Calculated properties

[PBEsol] YScAg₄ (space group Cmmm), (100)-oriented surface, film 7.6 angstroms in thickness: work function φ = 3.83 eV
[r²SCAN] Rh2Pd3, (0001) film, about 11 Å thick ({111} on the underlying cubic axes): work function φ = 5.29 eV